First-principles data

crystal; symmetry; system; method; remark; result; experiment
TiS2; Pa-3; -; GFN1-xTB (tight binding); -; "transverse speed of sound in a polycrystal 4.150 km/s; elastic Debye temperature 537.0 K"; TiS2 (P-3m1): Debye temperature = 234 K (powder, calorimetric, from T^3 term, counting one atom per formula unit, low-temperature heat capacity)
Sn₃ZnO₄; Amm2; -; rVV10; -; mean electron mass 0.40 m_e; -
Ag₅FCl₄; I4/mmm; -1.2% biaxial strain in the (001) plane; PET-OMAD-S (machine-learned potential); -; volume 20.2 Å³/atom; -
SnGe2SeTe2; Cm; -; mBJ; -; computed smallest direct gap 0.693 eV; -
ordered Si₀.₅Ge₀.₅O₂; Cmmm; -; DFT (PBEsol); without LO-TO splitting; top optical phonon 872 cm-1; -
Sr₂SnGeP₄; I-4; -; WC; -; energy of formation -0.55 eV/atom; -
niobium; -; +3.6% shear strain between [110] and [001]; DFT (PBEsol); -; "density of states within about 0.2 eV of the Fermi level 1.522 states/eV per atom; mean Fermi velocity 5.591 10⁵ m/s"; -
TiMn2Ga; Fm-3m; on the lattice of TiRu2Ga; DFT (r2SCAN); doubtful; "density of states within about 0.2 eV of the Fermi level 0.718 states/eV per atom; mean Fermi velocity 4.100 10⁵ m/s; spin polarisation near the Fermi level -24.99 %; shear modulus (Hill average) 60.06 GPa; Young's modulus (Hill average) 147.6 GPa; elastic constant C11 130.0 GPa"; -
GaScO₃; R3m; -; DFT (r2SCAN); -; hole mass (harmonic mean over directions) 0.744 m_e; -
anticotunnite magnesium silicide; -; -; DFT (PBEsol); -; density of states within about 0.4 eV of the Fermi level 0.228 states/eV per atom; -
sodium hexafluorotitanate; P-31m; -; PET-MAD-S 1.6+D3(BJ) (machine-learned potential); -; "shear modulus (Hill average) 27.30 GPa; Young's modulus (Hill average) 70.01 GPa; elastic constant C11 78.09 GPa; elastic constant C12 32.64 GPa; elastic constant C13 43.53 GPa; elastic constant C33 91.27 GPa"; -
WAg₅Zn₄; P4/mmm; -; DFT (PBEsol); -; computed band gap 0.00 eV; -